RPBE//r2SCAN+rVV10 run on amorphous SiO₂ surface with 4.1 OH nm⁻², etch step (*O)SiF3 + HF(g) + H2O(g) → *OH + H2O(g) + SiF4(g) (HF breaking the last Si-O back bond, with H2O as the proton's relay; once the site has reacted with 2 HF), one Si at the site coordinated before the step to F at 1.56, 1.57 and 1.57 Å and O at 1.60 Å, 1.45 nm² simulation cell (remark: r2SCAN+rVV10 missed its lab check on barriers; a higher saddle may lie on the way; a lower path may exist; one patch of a glass that a learned potential made; one site of one small amorphous model; the saddle covers only a later part of the step; the saddle covers only part of the step; the surface is metastable, as it has a lower form) finished: energy barrier from the adsorbed state = 0.83 eV, saddle-point energy relative to the separated reactants = 0.39 eV, Ea,rev (from the adsorbed products) = 0.68 eV, Ea,overall (largest rise from any state to a later one, incl. desorption) = 0.83 eV